When rhombohedral Li3ZnSi2 (R3m) is calculated with r2SCAN meta-GGA, the E_f is -0.13 eV atom⁻¹.
When rhombohedral HoCu3Cl6 (R3) is calculated with r2SCAN meta-GGA, the theoretical density is 3.93 g/cm3 and the energy relative to competing phases is 52 meV atom⁻¹.
We ran r2SCAN meta-GGA on MnP-type IrSi (Pnma) and found that its theoretical density is 12.95 g/cm3, its energy relative to competing phases is -28 meV atom⁻¹, its energy of cohesion is 6.63 eV atom⁻¹ and its electronic density of states at the Fermi level N(EF) is 0.35 per eV per atom. In the lab, it shows a density of 13.067 g/cm³ (MnP type, X-ray density).
We ran r2SCAN meta-GGA on monoclinic Li4(BH4)Cl3 (Cc) and found that its volume is 14.3 Å3/atom.